Q: What does HSE06 give for Ag2GaBTe4 (I-4)?
A: The total magnetic moment per atom is 0.00 Bohr magnetons per atom.

Task: estimate the the bands' velocities (r2SCAN, with PBEsol's spin-orbit correction) result for W3B (Cmcm).
Answer: Drude plasma frequency from r2SCAN, SOC-corrected where applicable 3.53 eV

Q: What does r2SCAN give for YZr4N4 (C2/m)?
A: The cell volume per atom is 14.0 Å³ per atom.

Q: What does r2SCAN+rVV10 give for AgGa5Se4S4 (P-42m)?
A: The formation enthalpy is -0.69 eV/atom.

Task: estimate the r2SCAN result for LiCoMnO4 (P4122).
Answer: cell volume per atom 9.2 Å³ per atom

Q: What does r2SCAN give for a (221)-oriented surface of Cu3Au-type TiIr3?
A: The vacuum work function is 4.72 eV.

Q: What does derived from AMSET without the carriers' screening of phonons (r2SCAN's bands fitted to HSE06's, with spin-orbit coupling), and from the phonons' Boltzmann equation (r2SCAN) give for Li2BaSiTe4 (I-42m)?
A: The n-type zT_max at 900 K with κ_lat extrapolated from 300 K is 0.499.

Q: What does r2SCAN give for double perovskite La2ZnIrO6?
A: The cell volume per atom is 12.6 Å³ per atom.

Q: What does r2SCAN give for Cd2ZnO3 (Imm2)?
A: The r2SCAN-calculated ε_inf is 7.31.

Q: What does r2SCAN give for the (10-14) surface of Hf5N2 (R-3m)?
A: The surface formation energy is 2.00 J/m^2.

Q: What does r2SCAN give for Sr2LaTa3O11 (Immm)?
A: The formation enthalpy is -3.37 eV/atom.

Q: What does HSE06 give for La3Al5O12 (Ia-3d)?
A: The calculated direct gap Eg^dir is 5.24 eV, the mass per unit volume is 5.21 g cm⁻³ and the decomposition energy (negative if stable) is 55 meV atom⁻¹.

Q: What does r2SCAN give for SrLa4Ni6In11 (Cmmm)?
A: The bulk modulus is 76 GPa.

Task: estimate the r2SCAN+rVV10 result for HfZr2Sb4 (I-42d).
Answer: formation enthalpy -0.54 eV/atom

Q: What does r2SCAN with the coupling to phonons give for Zr4CuO2 (Cmcm)?
A: The r2SCAN Sommerfeld coefficient is 10.49 mJ/(mol K²).

Q: What does HSE06 give for Cu2HgSiTe2Se2 (C2)?
A: The calculated direct gap Eg^dir is 0.84 eV.

Q: What does r2SCAN give for Rb3Se2S (P-62m)?
A: The total magnetic moment per atom is 0.00 Bohr magnetons per atom.

Q: What does r2SCAN give for PrPd4Sb2 (P42/mnm)?
A: The shear modulus μ is 39 GPa and the Young's modulus of elasticity is 106 GPa.

Task: estimate the phonons at Γ and the response to a field (r2SCAN+rVV10) result for ordered CdSe0.2S0.8 (R3m).
Answer: total (electronic + ionic) dielectric constant passed to AMSET 9.1 and effective POP energy 34 meV

Task: estimate the r2SCAN result for a (101)-oriented surface of strontium zirconium selenide (SrZrSe3) (Pnma).
Answer: surface formation energy 0.30 J/m^2

Task: estimate the r2SCANh result for Al2SiSe (I-42d).
Answer: cell volume per atom 23.3 Å³ per atom

Task: estimate the r2SCAN's bands fitted to HSE06's (with spin-orbit coupling) result for MgHgSi2P4 (I-4).
Answer: Eg used (HSE06+SOC) 2.20 eV

Task: estimate the r2SCAN result for TaNi4P2 (P42/mnm).
Answer: ratio of the second-largest to the largest principal plasma energy 0.91, α_sol (flat surface) 44 %, luminous transmittance in daylight (10 nm film) 30 %, localized surface plasmon resonance quality factor −ε1/ε2 at 633 nm 0.00, R(633 nm) 49 % and reflectance difference between polarizations at 633 nm 6 points

Q: What does rev-vdW-DF2 give for Hf3Te2 (I4/mmm)?
A: The total magnetic moment per atom is 0.00 Bohr magnetons per atom.

Q: What does r2SCAN give for a (012)-oriented surface of Ba2Ga3Sn (Pmm2)?
A: The surface formation energy is 0.63 J/m^2.

Task: estimate the the Bethe-Salpeter equation for an X-ray absorption spectrum (on r2SCAN's bands) result for Ba3(BO3)P (P63/mmc).
Answer: X-ray absorption cross section at the first maximum of the phosphorus K edge from the Bethe–Salpeter equation 0.26 Mb

Task: estimate the r2SCAN result for brannerite-type magnesium metavanadate (temperature: 300).
Answer: r2SCAN Boltzmann-transport lattice thermal conductivity κl along the best-conducting direction at 300 K 7.02 W/m-K, κL (avg., isotopically pure, 300 K, r2SCAN-BTE) 5.19 W/m-K, four-phonon scattering fraction for heat-carrying modes at 300 K from the Boltzmann transport equation with r2SCAN 9.0 %, phonon MFP at 50% of cumulative κL at 300 K from the Boltzmann transport equation with r2SCAN 6.4 nm, lattice contribution to the thermal conductivity along a at 300 K (Boltzmann transport, r2SCAN functional) 4.56 W/m-K and κph(300 K) parallel to b from the Peierls–Boltzmann equation at the r²SCAN level 7.02 W/m-K

Task: estimate the HSE06 result for ZnGaPS (R3m) (remark: with a line 96% as strong at 310 cm⁻¹).
Answer: position of the strongest IR peak (HSE06) 375 cm^-1

Task: estimate the PBEsol result for a (111)-oriented surface of V3Fe (Pm-3n) (spin polarization neglected).
Answer: surface formation energy 3.33 J/m^2

Task: estimate the Boltzmann equation in PET-MAD, on a structure that the potential relaxed and DFT didn't result for magnesium aluminate spinel (temperature: 300).
Answer: coherence (tunnelling) conductivity normalised to total κL at 300 K (BTE, MLIP force constants) 3.41 %, relative contribution of four-phonon processes to the scattering of heat-carrying modes at 300 K, from the Boltzmann transport equation with a machine-learned potential 2.5 %, Λ50 at 300 K (phonon BTE, MLIP) 70.1 nm, κL along a at 300 K (MLIP, BTE) 33.59 W/m-K, κph,b (300 K, MLIP + BTE) 33.59 W/m-K and c-axis phonon thermal conductivity κph at T = 300 K (Boltzmann transport equation, MLFF) 33.59 W/m-K
Measurements on MgAl2O4 (Fd-3m) find a thermal conductivity of 15 W/(m K) (spinel, single crystal, 298 K).

Q: What does r2SCAN give for Mg2ZnSeS2 (Cmc21)?
A: The shear modulus μ is 23 GPa and the Young's modulus of elasticity is 61 GPa.

Q: What does r2SCAN give for Cu2AlBSe4 (I-4)?
A: The bulk modulus is 83 GPa.